With PBE0, we obtain for orthorhombic Ba8Sr23MgO32 (space group Pmmm, No. 47) a computed energy band gap of 4.65 eV.